First-principles data

| formula | space group | system | functional | isotropic HFCC for ¹³C [MHz] | anisotropic ¹³C HFC A_aniso (A∥ = A_iso + 2A_aniso) [MHz] | net unpaired spin inside the atomic Voronoi polyhedron [electrons] |
|---|---|---|---|---|---|---|
| 4H-SiC | P63mc | C on Si's site next to a vacancy of Si, 4H polytype, charge -2, spin 1, on the hexagonal site of Si and the quasi-cubic site of Si, about C1 symmetry, nucleus: C with 4 C at 1.57 to 1.69 Å, part of the defect, 1.57 Å from the atom with the most spin | DD-PBE0 on HSE06 geometries | -13.5 | 0.42 | -0.010 |